Compound	Symmetry	Case	Method	Result
RbLaS2	R-3m	at 300 K	r²SCAN+rVV10	cubic forces at classical thermal displacements percent of harmonic 21; four phonon percent of heat carrying phonons scattering 9; tunnelling percent of conductivity 2
CaSe$_{2}$	I4/mcm, #140	for T = 600 K	r2SCAN meta-GGA	cubic forces at classical thermal displacements percent of harmonic 27; four phonon percent of heat carrying phonons scattering 13; tunnelling percent of conductivity 11
YbAl$_{2}$S$_{4}$	Cccm, #66	for T = 300 K	r2SCAN meta-GGA	cubic forces at classical thermal displacements percent of harmonic 16; four phonon percent of heat carrying phonons scattering 10; tunnelling percent of conductivity 6
BiRuS	P2$_{1}$/c, #14	for T = 600 K	r2SCAN meta-GGA	cubic forces at classical thermal displacements percent of harmonic 18; four phonon percent of heat carrying phonons scattering 4; tunnelling percent of conductivity 1
Sr4FeRuO8	Cmmm	at 300 K	r²SCAN+U	cubic forces at classical thermal displacements percent of harmonic 15; four phonon percent of heat carrying phonons scattering 13; tunnelling percent of conductivity 11
MnSnTeO$_{6}$	P$\bar{3}$1c, #163	for T = 600 K	r²SCAN+U	cubic forces at classical thermal displacements percent of harmonic 18; four phonon percent of heat carrying phonons scattering 10; tunnelling percent of conductivity 9
Yb$_{2}$CuGe$_{4}$O$_{12}$	P$\bar{1}$, #2	for T = 600 K	r2SCAN meta-GGA	cubic forces at classical thermal displacements percent of harmonic 22; four phonon percent of heat carrying phonons scattering 20; tunnelling percent of conductivity 24
GaCrV$_{3}$Se$_{8}$	R3m, #160	for T = 600 K	r2SCAN meta-GGA	cubic forces at classical thermal displacements percent of harmonic 25; four phonon percent of heat carrying phonons scattering 5; tunnelling percent of conductivity 5
CuCoSnS4	Imma	at 300 K	r2SCAN meta-GGA	cubic forces at classical thermal displacements percent of harmonic 16; four phonon percent of heat carrying phonons scattering 7; tunnelling percent of conductivity 3
RbCrSe2	R3m	at 300 K	r2SCAN meta-GGA	cubic forces at classical thermal displacements percent of harmonic 17; four phonon percent of heat carrying phonons scattering 9; tunnelling percent of conductivity 1
layered perovskite Ca$_{2}$Nb$_{2}$O$_{7}$	P2$_{1}$, #4	for T = 300 K	r2SCAN meta-GGA	cubic forces at classical thermal displacements percent of harmonic 15; four phonon percent of heat carrying phonons scattering 7; tunnelling percent of conductivity 34
Mg14CoMnO16	P4/mmm	at 300 K	r²SCAN+U	cubic forces at classical thermal displacements percent of harmonic 13; four phonon percent of heat carrying phonons scattering 5